Calculated properties

DFT-LDA run on cuprite-type silver oxide, (111) surface plane, 10.9 Å thick film (remark: doubtful: it includes the strain energy of another functional's geometry) finished: γ_surf = 0.8 J/m²
DFT (PBEsol) run on sinoite (disilicon dinitride oxide), (010) surface plane, 8.2 Å thick film (remark: doubtful: it includes the strain energy of another functional's geometry) finished: γ_surf = 2.2 J/m²
PBE+D3(BJ) run on orthorhombic SrH4O3 [Pmc21, no. 26], two-dimensional crystal, 2-layer-thick film finished: cleavage energy = 1.1 J/m²
HSE06@PBE run on monoclinic Bi4SSeTe4 [C2/m, no. 12], two-dimensional crystal, 2-layer-thick film finished: theoretical band gap = 0.8 eV
DFT-LDA run on monoclinic FeCoP2S6 [C2, no. 5] finished: net magnetic moment μ = 0.5 μB per atom
PET-OMat-S (machine-learned potential) run on tetragonal GaAl2SbAs2 [I-4m2, no. 119] finished: V/N = 26 Å³/atom
DFT-LDA run on orthorhombic TiVSi4 [F222, no. 22], (110) surface plane, 4.1 Å thick film finished: electronic density of states near the Fermi level (within about 0.2 eV) = 0.700 states/eV per atom
hybrid DFT (HSE06) run on PbSnTe2 [P4/mmm] finished: theoretical band gap = 0.3 eV